DFT results

## ZrSnW2N6 [R3, No. 146]
r2SCAN+rVV10 results
net spin moment: 0.00 Bohr magnetons per atom

## SrFeF5 [C2/c, No. 15]
r²SCAN results
net spin moment: 0.00 Bohr magnetons per atom

## YV5Co3 [Pmm2, No. 25]
r²SCAN results
net spin moment: 0.11 Bohr magnetons per atom

## Y2Cr2O7 [I41/a, No. 88]
r2SCAN+U results
net spin moment: 0.36 Bohr magnetons per atom

## FeTa3N6 [C2/m, No. 12]
r2SCAN+rVV10 results
net spin moment: 0.00 Bohr magnetons per atom

## AgSnTe2 [Pmmn, No. 59]
r2SCAN+rVV10 results
net spin moment: 0.00 Bohr magnetons per atom

## Sr3TaO5 [P63/m, No. 176]
r²SCAN results
remark: the magnetic order is undecided
net spin moment: 0.04 Bohr magnetons per atom

## Mn6PtSi [P-6m2, No. 187]
r²SCAN results
net spin moment: 0.99 Bohr magnetons per atom

## Ge3SiTe5 [I4/mcm, No. 140]
r2SCAN+rVV10 results
net spin moment: 0.00 Bohr magnetons per atom

## La2ScN3 [P63/mmc, No. 194]
r²SCAN results
net spin moment: 0.00 Bohr magnetons per atom

## In3C [P21/m, No. 11]
r²SCAN results
net spin moment: 0.00 Bohr magnetons per atom

## TiMoSi2 [Pmc21, No. 26]
r²SCAN results
net spin moment: 0.00 Bohr magnetons per atom

## GaHF4 [Imma, No. 74]
r2SCAN+rVV10 results
net spin moment: 0.00 Bohr magnetons per atom

## WSi [Pnma, No. 62]
r²SCAN results
net spin moment: 0.00 Bohr magnetons per atom

## Na2Hg3Ge2 [R-3m, No. 166]
r²SCAN results
net spin moment: 0.00 Bohr magnetons per atom

## BaFe2O3(OH)2·9H2O [P-1]
HSE06+D3 results
remark: the magnetic order is undecided
net spin moment: 0.00 Bohr magnetons per atom